First-principles data

Q: What does r2SCAN+rVV10 give for a free-standing (-101) film of 8 cation layers cut from monoclinic (P21/c) Hf0.5Zr0.5O2 (Hf and Zr in alternate planes, with 3 HCl taken up on each face per 35 Å² cell) (remark: not checked against measurements; sensitive to the arrangement of H; the k-mesh can miss a band edge)?
A: The Eea relative to the bulk conduction-band edge (mean of both sides) is 4.17 eV.

Q: What does r2SCAN+rVV10 give for a Pca2_1 ZrO₂ (010) slab in vacuum (4 cation layers) (polar c axis, coverage of 2 H₂O per 27 Å² on each face) (remark: not checked against measurements; it may have no barrier to the lower form; sensitive to the arrangement of H; only metastable; the k-mesh can miss a band edge)?
A: The Eea relative to the bulk conduction-band edge (mean of both sides) is 2.82 eV.

Task: estimate the one-shot HSE06 on r2SCAN+rVV10 orbitals and geometries result for a Pca2_1 HfO₂ (110) slab in vacuum (8 cation layers) (polar axis [001], no adsorbates) (remark: not checked against measurements; the k-mesh can miss a band edge).
Answer: Eea relative to the bulk conduction-band edge (mean of both sides) 0.72 eV